First-principles data

Q: What does transition-state theory on rev-vdW-DF2//r2SCAN+rVV10 give for the reaction Mo(MeCp)(CO)2(NO) → O* + C8H7MoNO2* (Mo(MeCp)(CO)2(NO) = dicarbonyl(methylcyclopentadienyl)(nitrosyl)molybdenum) at a full inhibitor layer of bis(dimethylamino)dimethylsilane (bound by SiMe2(NMe2)2 → SiC4H12N* + C2H6N*; 1.1 per nm²) on bare TiN(100) (1.78 nm² cell, gas at 10 Pa) (remark: not checked against measurements; from a constrained structure, not a true saddle; its electronic state is in doubt; the rate leaves out the wait in a deeper state, so may be far too fast; the top may be a constrained point on the way into the layer; the top may be too high; with estimated vibrations)?
A: The log10 of the net rate per site in s⁻¹ at 150 °C, ignoring competing reactions is -2.7 and the log10 of the net rate per site in s⁻¹ at 250 °C, ignoring competing reactions is -2.8.

Q: What does transition-state theory on ωB97M-V//r2SCAN+rVV10 give for the reaction SiMe2(C2H4CF3)(NMe2) → SiMe2(C2H4CF3)* + NMe2* (SiMe2(C2H4CF3)(NMe2) = (dimethylamino)dimethyl(3,3,3-trifluoropropyl)silane) on amorphous HfO2 with 6.7 OH per 100 Å² of surface (surface cell area 1.19 nm², p = 10 Pa) (remark: r2SCAN+rVV10 missed its lab check on sticking probabilities; one patch of a glass that a learned potential made; other bonds change too; the saddle covers only part of the step; with estimated vibrations)?
A: The log10 of the surface reaction rate constant relative to the adsorbed state, k in s⁻¹, T = 250 °C is 3.1.

Q: What does rev-vdW-DF2//r2SCAN+rVV10 give for the reaction [C6H6N]* + SiH3(NSi2H6) → NSi2H6* + [C6H6N]SiH3 at a full inhibitor layer of aniline (bound by aniline → C6H6N* + ½ H2; 5.4 per nm²), less one molecule per cell, on bare Cu(111) surface (1.48 nm² supercell) (remark: not checked against measurements; other bonds change too; the by-product is still bonded)?
A: The ΔE (separated reactants → intermediate with by-product still attached) is -0.07 eV.

Task: estimate the transition-state theory on rev-vdW-DF2//r2SCAN+rVV10 result for the reaction OH* + PhPO3H2 → C6H6O3P* + H2O (PhPO3H2 = phenylphosphonic acid) on methylated amorphous SiO2 with 2.8 Si-CH3/nm² and 1.4 OH/nm² (model of SiOCH) (surface cell area 1.45 nm², p = 10 Pa) (remark: this method missed its lab check on sticking probabilities; a higher saddle may lie on the way; one patch of a glass that a learned potential made; the slab may have a lower form).
Answer: Arrhenius E_a of the reaction from the adsorbed state at 250 °C 0.97 eV, log10 of the surface reaction rate constant relative to the adsorbed state, k in s⁻¹, T = 250 °C 3.0, decadic logarithm of the reverse reaction rate constant, k in s⁻¹, at 250 °C 7.4 and base-10 logarithm of the reactive sticking coefficient, 250 °C -4.4

Task: estimate the transition-state theory on r2SCAN+rVV10 result for the reaction Hf(NMe2)4 → C8H23HfN4* + H* (by C-H scission; Hf(NMe2)4 = tetrakis(dimethylamido)hafnium) at a full inhibitor layer of dichlorodimethylsilane (bound by SiMe2Cl2 → SiC2H6* + 2 Cl*; 2.0 per nm²), less one molecule per cell, on bare W(110) surface (surface cell area 1.48 nm², p = 10 Pa) (remark: not checked against measurements; with estimated vibrations).
Answer: Arrhenius E_a of the reaction from the adsorbed state at 250 °C 0.17 eV, lg(A/s⁻¹) for the forward reaction of the adsorbed reactant, T = 250 °C 8.5, log10 of the surface reaction rate constant relative to the adsorbed state, k in s⁻¹, T = 250 °C 6.8, decadic logarithm of the reverse reaction rate constant, k in s⁻¹, at 250 °C 9.8 and base-10 logarithm of the reactive sticking coefficient, 250 °C -2.7

Q: What does transition-state theory on r2SCAN+rVV10 give for the reaction HfCl4 → HfCl3* + Cl* at a full inhibitor layer of p-toluidine (bound by toluidine → C7H8N* + ½ H2; 1.9 per nm²), less one molecule per cell, on bare Ru(0001) surface (surface cell area 1.57 nm², p = 10 Pa) (remark: not checked against measurements; with estimated vibrations)?
A: The lg(A/s⁻¹) for the forward reaction of the adsorbed reactant, T = 250 °C is 13.1 and the log10 of the surface reaction rate constant relative to the adsorbed state, k in s⁻¹, T = 250 °C is 12.4.